First-principles data

Formula  Case  Method  Remark  Result
Hf at the coincidence interface of Ru(0001) with Ti-terminated TiN(111)  one solute atom per 1.01 nm², matched at 16:13 surface cells, rotated by 13.9°, TiN strained by 0.3% and 0.3%  DFT-PBEsol  not checked against measurements; an idealized interface, with no sites tried inside the TiN  segregation energy from a substitutional site in bulk Ru (negative if bound) (most stable site) -0.29 eV
bare TiSi2 (001) substrate (C54 phase)  surface Ti atom (bonded to 8 Si, and to Cl of the adsorbate; level with the adsorbate-free surface's top heavy atom; one of 3 alike) beside reacted SiMeCl3 (split into CH3Cl2Si (on Si and Ti) and Cl (on Ti)), at a coverage of 0.64/nm²  r2SCAN ΔSCF on r2SCAN+rVV10 geometries  its lab check passed, but had no case like this; the thin slab distorts; the surface is metastable, as it has a lower form; other products may be lower  core-level Ti 2p3/2 binding-energy shift (relative to the substrate's own line) 0.59 eV; initial-state part of the Ti 2p3/2 shift (relative to the substrate's own line) 0.94 eV; final-state (screening) part of the Ti 2p3/2 shift (relative to the substrate's own line) -0.35 eV
α-cristobalite SiO2(101) surface with 4.9 single silanol groups per nm²  band of the bend of OH bonded to Hf and Si (one mode per cell) at the reacting site after the step Ga-O-H* + HfCl4 → Ga-O-HfCl3* + HCl (earlier: GaMe3 binds at O-H and loses Me as CH4, then H2O replaces the grafted group's Me with OH, releasing CH4 (twice)), cell covering 1.6 square nanometres  r2SCAN+rVV10  not checked against measurements; the product may have lower forms  infrared intensity (per cell, field normal to the surface) 34 km/mol
β-Si3N4(0001) functionalized with 6.0 NH2 and 6.0 NH per square nanometer  reaction Si-N-H* + AlMe3 → Si-N-AlMe2* + CH4 (next cycle's ligand exchange; following N-H* + SiCl4 → N-SiCl3* + HCl and then N-SiCl3* + NH3 → N-SiCl2(NH2)* + HCl and then N-SiCl2(NH2)* + NH3 → N-SiCl(NH2)2* + HCl and then N-SiCl(NH2)2* + NH3 → N-Si(NH2)3* + HCl; the grafted Si is bonded to one NH of the surface), calculated in a cell of 1.50 square nanometers  r2SCAN+rVV10  -  highest occupied level of the slab (before the step, relative to vacuum) -4.33 eV; lowest unoccupied level of the slab (before the step, relative to vacuum) -0.68 eV; change in the cell's outward dipole (at the transition state, from the surface before the step) -0.25 e Å